First-principles data

Compound & Space group & Case & Theory & Remark & Result \\
\hline
Ga₃AlN₄ & Cm, #8 & (001) in-plane biaxial strain of +2% & GFN1-xTB (tight binding) & - & volume per atom 13 A^3/atom \\
SnPbSSe & R3m, #160 & - & rSCAN & doubtful: it includes the strain energy of another functional's geometry & formation energy from the elements -0.5 eV per atom \\
RuNiAl₂ & Pmn2₁, #31 & - & MACE-MPA-0 (machine-learned potential) & doubtful: it relaxed to a cell whose proportions differ from the given one's by over 8% & wavenumber of the lowest-lying optical phonon at the Brillouin zone centre (negative if imaginary) 48.04 cm-1 \\
In₂MnGeTe₅ & P3m1, #156 & - & rev-vdW-DF2 & - & formation energy from the elements -0.1 eV per atom \\
MnPO₄ & Cmcm, #63 & (001) in-plane biaxial strain of +1% & DFT-PBEsol & - & magnetization M 0.7 μB/atom \\
IrRhAl₂ & P4/mmm, #123 & (001) in-plane biaxial strain of -1% & DFT (LDA) & - & D(E) averaged from about 0.2 eV below to about 0.2 eV above EF 0.324 states/eV per atom; ⟨vF⟩ 4.217 10⁵ m/s; energy difference ΔE with respect to the unstrained lattice 2.919 meV per atom; average in-plane stress (tensile positive) -2.820 GPa \\
SnSSe & - & nanosheet & HSE06@PBE & - & calculated Eg 1.6 eV \\
ScAlO₃ & R3m, #160 & +1% strain applied along the [112̄0] axis & DFT-PBEsol & doubtful & electron band mass 1.53 mₑ \\
Ru3Al & Immm & - & DFT-PBE & - & D(E) averaged from about 0.2 eV below to about 0.2 eV above EF 0.911 states/eV per atom; ⟨vF⟩ 3.223 10⁵ m/s \\
AuCuSn₂ & Imm2, #44 & - & DFT-PBEsol & - & d_max from Au to its first coordination shell 2.915 Å \\
HfWVC₃ & P3m1, #156 & - & RPBE & - & D(E) averaged from about 0.4 eV below to about 0.4 eV above EF 0.452 states/eV per atom \\
YAl₄BN₆ & P3m1, #156 & - & HSE06@PBE & - & calculated min. direct gap 3.350 eV \\
Sc₂LuAlO₆ & R3, #146 & - & DFT-r2SCAN & without LO-TO splitting & highest Γ-point phonon frequency 662 cm-1 \\
SnF2 & Fm-3m & - & DFT (LDA) & - & calculated min. direct gap 3.254 eV \\
Y₂HfSiO₇ & Cm, #8 & +0.5% strain applied along the [001] axis & DFT (LDA) & - & d_max from Si to its first coordination shell 1.669 Å; mean strain normal to the load axis -0.160 % \\
ZrHf₃Si₄ & Pm, #6 & (001) in-plane biaxial strain of -1.2% & DFT-PBE & - & volume per atom 17 A^3/atom \\